Computed values

Si2Br (#166) / rev-vdW-DF2 (remark: without LO-TO splitting) / highest zone-center phonon frequency: 508 cm⁻¹
Bi2ScAlO6 (R3) / GGA-PBEsol / theoretical band gap: 2.93 eV
LuSi (#63), at the lattice parameters of HfSi / HISS (remark: without LO-TO splitting) / highest zone-center phonon frequency: 451 cm⁻¹
InTl3Fr2Cl6 (#38) / r²SCAN (remark: doubtful: the cells may differ in a second way, such as a distortion that only some of them made, so their differences needn't come from the stated change) / density: 5.072 g/cm³ / mean distance to the nearest neighbour: 3.060 Å / lattice constant a: 6.568 Å / lattice constant b: 6.704 Å / lattice constant c: 20.62 Å / mean distance from Tl to its 6 nearest neighbours: 3.305 Å
AgAu5Si (#123) / GGA-PBEsol / volume: 17.1 Å³ per atom
Li2N3Br (#127) / r²SCAN / volume: 14.7 Å³ per atom
SrGeP2O8 (C2/m), +1% uniaxial strain along [010] / HSE / theoretical band gap: 6.37 eV
Al2Co3Ge2 (#71), (100) plane strained biaxially by -1% / SOGGA / density of states within about 0.2 eV of the Fermi level: 0.489 states/eV per atom
Ge4C (R3m), +1% biaxial strain in the (0001) plane / GGA-PBEsol (remark: without LO-TO splitting) / highest zone-center phonon frequency: 631 cm⁻¹
AlYSbAsO8 (#119), at the lattice parameters of YScSbAsO8 / GGA-PBEsol / lowest optical phonon at the zone centre (negative if imaginary): -220.8 cm⁻¹ / mean electronic relative permittivity: 4.249 / long-wavelength refractive index (mean over directions): 2.061 / birefringence (extraordinary less ordinary index): 0.223
CsKAl2Pb2 (P4mm) / SevenNet-0 (machine-learned potential) / formation energy: -0.10 eV per atom
ordered YAs0.75Sb0.25 (#65) / HSE / density of states within about 0.2 eV of the Fermi level: 0.072 states/eV per atom